With DFT (r2SCAN), we obtain for Sc2AlSi2 (P4/mbm) a density of 3.32 g cm⁻³, a decomposition energy (negative if stable) of -25 meV atom⁻¹, an energy of cohesion of 4.94 eV atom⁻¹ and a density of states at the Fermi energy of 0.31 per eV per atom.